At the AM05 level, MnMg₂As₂O₈ in P1̄ (remark: doubtful) shows an effective mass of electrons of 0.46 m0.
At the TM level, Ga₇P₃As₃Sb in Imm2 shows an effective mass of electrons of 0.09 m0.
According to HSE06+D3(BJ), C₂H₁₈ZnN₂O₁₂S₂ in P1̄ (at 1 GPa) has an effective mass of electrons of 0.77 m0.
According to r2SCAN, Zn₃Mg₄O₇ in R3̄m (-3% biaxial strain in the (0001) plane, other dimensions held) has an effective mass of electrons of 0.39 m0.